Within HSEsol, CaSiTeO6 [P312] is found to have a net magnetic moment μ of 0.00 μB per atom.

Within r²SCAN, ErPdPb [P-62m] (remark: 4f moments left out) is found to have a net magnetic moment μ of 0.00 μB per atom.

Within r2SCAN+rVV10, CaCo2As2 [I4/mmm] is found to have a net magnetic moment μ of 0.32 μB per atom.

Within PBE0, Ba4CaCuSi8B4O28 [Fmm2] (remark: the magnetic order is undecided) is found to have a net magnetic moment μ of 0.02 μB per atom.

Within r²SCAN, GdHO [Pnma] is found to have a net magnetic moment μ of 0.00 μB per atom.

Within r2SCAN+rVV10, NaCl-type LaBi is found to have a net magnetic moment μ of 0.00 μB per atom.

Cu16Cd7CoSn8Te16S16 [Fmm2] was studied in r2SCAN+rVV10, where its net magnetic moment μ equals 0.00 μB per atom.

Al2SbP [P-4m2] was studied in HSE, where its net magnetic moment μ equals 0.00 μB per atom.

Li2MgAg [F-43m] was studied in r²SCAN, where its net magnetic moment μ equals 0.00 μB per atom.

Within r2SCAN+rVV10, Ba5(AsO4)3F apatite is found to have a net magnetic moment μ of 0.00 μB per atom.

Mg3SbN [Pm-3m] was studied in r2SCAN+rVV10, where its net magnetic moment μ equals 0.00 μB per atom.

Nb3GaC2 [P63/mmc] was studied in r2SCAN+rVV10, where its net magnetic moment μ equals 0.00 μB per atom.

Within r²SCAN, CeMnSn [C2/m] is found to have a net magnetic moment μ of 0.00 μB per atom.

Within r²SCAN, NbSi [Immm] is found to have a net magnetic moment μ of 0.00 μB per atom.

Sr4BiV6WO22 [P1] was studied in r²SCAN (remark: the magnetic order is undecided), where its net magnetic moment μ equals 0.09 μB per atom.

Within r2SCAN+rVV10, La10MgTi7O30 [P3] is found to have a net magnetic moment μ of 0.00 μB per atom.

Within r2SCAN+rVV10, HgZnSn2Sb4 [I-4] is found to have a net magnetic moment μ of 0.00 μB per atom.

Within GGA-PBEsol, RbPt5Ge2 [P4/mmm] is found to have a net magnetic moment μ of 0.00 μB per atom.

Within r²SCAN, Ca15ZnAl24O52 [R3m] is found to have a net magnetic moment μ of 0.00 μB per atom.

Within r²SCAN, Mn5Si [C2/m] is found to have a net magnetic moment μ of 0.09 μB per atom.

Within r2SCAN+rVV10, CdAlBiTe [R3m] is found to have a net magnetic moment μ of 0.00 μB per atom.

Within r²SCAN, NiPdGe2 [P21/m] is found to have a net magnetic moment μ of 0.00 μB per atom.

Within r²SCAN, PrFeSi2 [Cmcm] (remark: 4f moments left out) is found to have a net magnetic moment μ of 0.00 μB per atom.

Mn2NbS6 [C2/m] was studied in r²SCAN (remark: the magnetic order is undecided), where its net magnetic moment μ equals 0.58 μB per atom.